formula	case	theory	remark	result
otherwise clean silicon (001)-(2×1) surface	reaction H* + H* → H2(g) (recombinative desorption) at facing atoms of two dimer rows (Si-H and Si-H), 2.36 nm² cell	transition-state theory on RPBE//r²SCAN+rVV10	r2SCAN+rVV10 missed its lab check on barriers; a bare dimer is flat rather than buckled in some state; a spin crossing wasn't calculated; a state with two lone dangling bonds may have a lower, spin-polarized form; its electronic state is in doubt	log10 of the rate constant in s⁻¹ at 400 °C -3.4; log10 of the rate constant in s⁻¹ at 600 °C 0.5; log10 of the rate constant in s⁻¹ at 800 °C 2.9; log10 of the rate constant in s⁻¹ at 1000 °C 4.6
amorphous SiO$_{2}$ with 4.1 OH/nm²	reaction O-H* + (O)2MoCl3* → (O)3MoCl2* + HCl (later ligand exchange; following O-H* + MoCl5 → O-MoCl4* + HCl and then O-H* + O-MoCl4* → (O)2MoCl3* + HCl; the grafted Mo is bonded to two O of the surface), 1.45 nm² cell	transition-state theory on rev-vdW-DF2//r²SCAN+rVV10	r2SCAN+rVV10 missed its lab check on barriers; one patch of a glass that a learned potential made; the products lie above the transition state	log10 of the rate constant in s⁻¹ at 100 °C 3.4; log10 of the rate constant in s⁻¹ at 200 °C 5.1; log10 of the rate constant in s⁻¹ at 300 °C 6.2; log10 of the rate constant in s⁻¹ at 400 °C 7.0
H-terminated Si(001)-(2×1) except at the reaction site	reaction Br* + H* → HBr(g) (recombinative desorption) at the two atoms of one dimer (Ge-Br and Ge-H), 2.36 nm² cell	transition-state theory on ωB97M-V//r²SCAN+rVV10 with a CCSD(T) cluster correction	r2SCAN+rVV10 missed its lab check on barriers; the products lie above the transition state; the saddle may be that of another motion	log10 of the rate constant in s⁻¹ at 400 °C -1.2; log10 of the rate constant in s⁻¹ at 600 °C 2.4; log10 of the rate constant in s⁻¹ at 800 °C 4.6; log10 of the rate constant in s⁻¹ at 1000 °C 6.1